SiBi3O7 in C2221 was studied in MACE-MPA-0 (machine-learned potential) (remark: without LO-TO splitting), where its top optical phonon equals 646 cm⁻¹.
Within MACE-MPA-0 (machine-learned potential), BaSe2S in P-421m (remark: without LO-TO splitting) is found to have a top optical phonon of 321 cm⁻¹.
Within DFT-PBEsol, the Ta-W-Re compound TaW5Re in Fmm2, no. 42 (remark: without LO-TO splitting) is found to have a top optical phonon of 210 cm⁻¹.
ruthenium germanide (Ru3Ge4) in R-3m, no. 166 was studied in SevenNet-l3i5 (machine-learned potential) (remark: without LO-TO splitting), where its top optical phonon equals 244 cm⁻¹.
CsGeN in P4/nmm, no. 129 was studied in DFT-PBEsol (remark: without LO-TO splitting), where its top optical phonon equals 933 cm⁻¹.
Within MACE-MPA-0 (machine-learned potential), magnesium lead tin sulfide (MgPb3SnS5) in R3m, no. 160 (remark: without LO-TO splitting) is found to have a top optical phonon of 277 cm⁻¹.
YGeTeO6 in P312, no. 149 was studied in MACE-MPA-0 (machine-learned potential) (remark: without LO-TO splitting), where its top optical phonon equals 597 cm⁻¹.
TaCoNi2 in Pmmn was studied in EAM (force field) (remark: without LO-TO splitting), where its top optical phonon equals 296 cm⁻¹.
Within EAM (force field), mu-phase Ta6Ni7 (remark: without LO-TO splitting) is found to have a top optical phonon of 360 cm⁻¹.
the Nb-In compound Nb2In in Cmcm, no. 63 was studied in MACE-MPA-0 (machine-learned potential) (remark: without LO-TO splitting), where its top optical phonon equals 189 cm⁻¹.
barium aluminum niobium oxide (Ba2AlNbO6) in Fm-3m, no. 225 was studied in DFT-PBEsol (remark: without LO-TO splitting), where its top optical phonon equals 760 cm⁻¹.
Within DFT-PBEsol, UAl3 in Pm-3m (+2.25% uniaxial strain along [001]) (remark: not the ground state; without LO-TO splitting) is found to have a top optical phonon of 286 cm⁻¹.
the Co-Pt-Cu compound CoPt2Cu3 in Pmmm, no. 47 was studied in DFT (LDA) (remark: without LO-TO splitting), where its top optical phonon equals 249 cm⁻¹.
palladium nickel silicide (PdNiSi) in P4/nmm, no. 129 was studied in DFT-PBEsol (remark: without LO-TO splitting), where its top optical phonon equals 438 cm⁻¹.
the Ta-W compound TaW7 in I4/mmm, no. 139 was studied in GFN1-xTB (tight binding) (remark: without LO-TO splitting), where its top optical phonon equals 228 cm⁻¹.
Within MACE-MPA-0 (machine-learned potential), the Pt-Pd compound Pt2Pd3 in I4/mmm, no. 139 (remark: without LO-TO splitting) is found to have a top optical phonon of 196 cm⁻¹.
TiTa2Nb4 in C2/m was studied in PET-OMAD-S (machine-learned potential) (remark: without LO-TO splitting), where its top optical phonon equals 202 cm⁻¹.
Within MACE-MPA-0 (machine-learned potential), CoAuPd4Sn6 in P-3m1 (remark: without LO-TO splitting) is found to have a top optical phonon of 193 cm⁻¹.
Ag2CdGeS2Se2 in Fmm2 was studied in MACE-MPA-0+D3(BJ) (machine-learned potential) (remark: without LO-TO splitting), where its top optical phonon equals 332 cm⁻¹.
Within PET-OMAD-S (machine-learned potential), zirconium vanadium palladium silicide (ZrVPd2Si4) in Pmmm, no. 47 (remark: without LO-TO splitting) is found to have a top optical phonon of 344 cm⁻¹.
LaPd2GeSb in P4/nmm, no. 129 was studied in MACE-MPA-0 (machine-learned potential) (remark: without LO-TO splitting), where its top optical phonon equals 192 cm⁻¹.
lithium uranium oxide (Li6UO6) in R-3m, no. 166 was studied in DFT-PBEsol (remark: without LO-TO splitting), where its top optical phonon equals 708 cm⁻¹.
Within MACE-MPA-0 (machine-learned potential), CaB2O4 in Cccm, no. 66 (remark: without LO-TO splitting) is found to have a top optical phonon of 1118 cm⁻¹.
Within DFT-PBEsol, M-Nb2O5 (+2% strain applied along the [110] axis) (remark: without LO-TO splitting) is found to have a top optical phonon of 987 cm⁻¹. Measurements on unstrained Nb2O5 (H, P2/m) find a highest zone-centre phonon of 995 cm⁻¹ (298 K).